First-principles data

According to PBE0-D3(BJ)//ωB97X-D3(BJ), gaseous Ru(dmbd)(CO)3 (name: tricarbonyl(2,3-dimethylbutadiene)ruthenium) (remark: not checked against measurements) has a vertical ionization potential of 8.08 eV, a first adiabatic ionization energy of 7.42 eV, an electron affinity (adiabatic, anion rearranged) of 0.37 eV and an anion vertical detachment energy (after anion rearrangement) of 2.11 eV.
At the r²SCAN-D4//ωB97X-D3(BJ) level, gaseous GaH2(NiPr2) (name: (diisopropylamido)dihydridogallium) (remark: this method's mean absolute error is over its lab check's limit) shows a vertical ionization potential of 7.74 eV.
At the PBE0-D3(BJ)//ωB97X-D3(BJ) level, gaseous WO2(NH2) (name: amidodioxotungsten) (remark: not checked against measurements) shows a vertical ionization potential of 9.29 eV, a first adiabatic ionization energy of 8.64 eV, an EA (vertical) of 1.60 eV, an adiabatic EA of 1.72 eV and a first VDE of the corresponding monoanion of 1.83 eV.
At the CCSD(T)//ωB97X-D3(BJ) level, gaseous As(iPr)Cl2 (name: dichloro(isopropyl)arsine) shows a vertical ionization potential of 9.56 eV.
According to r²SCAN-D4//ωB97X-D3(BJ), gaseous Nb(OEt) (name: ethoxoniobium) (remark: not checked against measurements) has a vertical ionization potential of 6.56 eV, a first adiabatic ionization energy of 6.09 eV, an EA (vertical) of 0.44 eV, an adiabatic EA of 0.47 eV and a first VDE of the corresponding monoanion of 0.49 eV.
According to PBE0-D3(BJ)//ωB97X-D3(BJ), gaseous CrO2I2 (name: diiododioxochromium) (remark: not checked against measurements; the double hybrid and the other functionals disagree) has a vertical ionization potential of 9.59 eV, an AIE (cation rearranges) of 9.58 eV and an adiabatic EA of 4.01 eV.
At the PBE0-D3(BJ)//ωB97X-D3(BJ) level, gaseous Zr(NH2)(NMe2) (name: amido(dimethylamido)zirconium) (remark: not checked against measurements; a ground state's spin is unsure; not a one-electron transition, so may not be a spectrum's first strong band) shows a vertical ionization potential of 5.83 eV.
At the B2GP-PLYP-D3(BJ)//ωB97X-D3(BJ) level, gaseous Co(OH) (name: hydroxocobalt) (remark: not checked against measurements; not a one-electron transition, so may not be a spectrum's first strong band) shows a vertical ionization potential of 7.88 eV.
At the r²SCAN-D4//ωB97X-D3(BJ) level, gaseous PtS2 (name: platinum disulfide) (remark: not checked against measurements) shows a vertical ionization potential of 9.65 eV, an EA (vertical) of 3.00 eV, an adiabatic EA of 3.10 eV and a first VDE of the corresponding monoanion of 3.18 eV.
At the PBE0-D3(BJ)//ωB97X-D3(BJ) level, gaseous GaMe2(CH2SiMe3) (name: dimethyl(trimethylsilylmethyl)gallium) shows a vertical ionization potential of 8.74 eV.
According to ωB97M-V//ωB97X-D3(BJ), gaseous Ir(iPr-amd)(CO)2 (name: dicarbonyl(N,N'-diisopropylacetamidinato)iridium) (remark: not checked against measurements) has a vertical ionization potential of 7.41 eV, a first adiabatic ionization energy of 7.13 eV, an adiabatic EA of 0.10 eV and a first VDE of the corresponding monoanion of 0.86 eV.
According to ωB97M-V//ωB97X-D3(BJ), gaseous Ni(CO)3 (name: tricarbonylnickel) (remark: not checked against measurements; unsure, as CCSD(T) disagrees; the double hybrid and the other functionals disagree) has a vertical ionization potential of 8.22 eV.
According to r²SCAN-D4//ωB97X-D3(BJ), gaseous RhMeF (name: fluoro(methyl)rhodium) (remark: not checked against measurements) has a vertical ionization potential of 8.81 eV, a first adiabatic ionization energy of 8.67 eV, an EA (vertical) of 1.41 eV, an adiabatic EA of 1.98 eV and a first VDE of the corresponding monoanion of 2.30 eV.
At the B2GP-PLYP-D3(BJ)//ωB97X-D3(BJ) level, gaseous Te(OH)(OiPr) (name: hydroxo(isopropoxo)tellurium) (remark: not checked against measurements) shows a vertical ionization potential of 8.18 eV, a first adiabatic ionization energy of 7.85 eV, an adiabatic EA of 1.11 eV and a first VDE of the corresponding monoanion of 2.63 eV.
According to PBE0-D3(BJ)//ωB97X-D3(BJ), gaseous YH2(OH) (name: dihydrido(hydroxo)yttrium) (remark: not checked against measurements) has a vertical ionization potential of 8.78 eV, an AIE (cation rearranges) of 6.98 eV, an EA (vertical) of 0.49 eV, an adiabatic EA of 0.73 eV and a first VDE of the corresponding monoanion of 0.85 eV.
According to CCSD(T)//ωB97X-D3(BJ), gaseous GaHMeCl (name: chlorohydrido(methyl)gallium) has a vertical ionization potential of 10.61 eV.